Simulation summary

clean (100) surface of TiN, tris(acetylacetonato)rhodium adsorbed, 1.78 nm² cell by r2SCAN+rVV10 (remark: crowded by its periodic images; the adsorbed molecule has a nearly broken bond) → shortest distance from the molecule's Rh to the surface's Ti 2.45 Å, shortest distance from the molecule's O to the surface's Ti 1.94 Å, elongation of the molecule's most stretched Rh-O bond on adsorption 117 %, net Bader charge of the adsorbed molecule -1.85 e